Computed values

r2SCAN run on indium antimonide InSb in F4̄3m, under (111)[11̄0] shear, all other stress components relaxed finished: stored elastic energy under 21% shear deformation = 79.2 meV per atom, stored elastic energy under 24.5% shear deformation = 103.9 meV per atom, stored elastic energy under 28% shear deformation = 130.0 meV per atom, stored elastic energy under 31.5% shear deformation = 156.6 meV per atom, stored elastic energy under 35% shear deformation = 182.4 meV per atom
r2SCAN run on ZrN in Fm-3m, in biaxial tension in (110), equal strains in the plane, free along its normal (remark: past the first instability in r2SCAN) finished: stored elastic energy when biaxially strained by 22% = 1211.7 meV per atom, stored elastic energy when biaxially strained by 24% = 1383.1 meV per atom, stored elastic energy when biaxially strained by 26% = 1558.0 meV per atom, stored elastic energy when biaxially strained by 28% = 1734.5 meV per atom, stored elastic energy when biaxially strained by 30% = 1910.4 meV per atom
r²SCAN+rVV10 run on Sb₂Te₃ in R3̄m, tetradymite structure, shear strain on (0001) toward [21̄1̄0] with the other five stress components relaxed finished: stored elastic energy under 1.4% shear deformation = 0.3 meV per atom, stored elastic energy under 2.4% shear deformation = 1.0 meV per atom, stored elastic energy under 3% shear deformation = 1.5 meV per atom, stored elastic energy under 3.5% shear deformation = 2.0 meV per atom, stored elastic energy under 4.4% shear deformation = 2.9 meV per atom, stored elastic energy under 5.2% shear deformation = 3.9 meV per atom
r2SCAN run on TiO2 in P42/mnm, rutile-type structure, in shear on (010) along [001], other stresses relaxed (remark: past the first instability in r2SCAN) finished: stored elastic energy under 24.5% shear deformation = 231.5 meV per atom, stored elastic energy under 28% shear deformation = 295.1 meV per atom, stored elastic energy under 31.5% shear deformation = 363.5 meV per atom, stored elastic energy under 33.4% shear deformation = 402.6 meV per atom, stored elastic energy under 35% shear deformation = 434.4 meV per atom, stored elastic energy under 36.8% shear deformation = 469.7 meV per atom